Calculated properties

According to HSEsol, Tl3TaSe4 (I-43m) has a ΔHf of -0.62 eV atom⁻¹.
According to r²SCAN, the sodium zirconium sulfide Na₂ZrS₃ (C2/m) has a ΔHf of -1.72 eV atom⁻¹.
According to r2SCAN+U, the calcium cobalt fluoride CaCo₂F₆ (P3̄1m) has a ΔHf of -2.97 eV atom⁻¹.
At the r²SCAN level, ZnGaAlTe4 (I-4) shows a ΔHf of -0.52 eV atom⁻¹.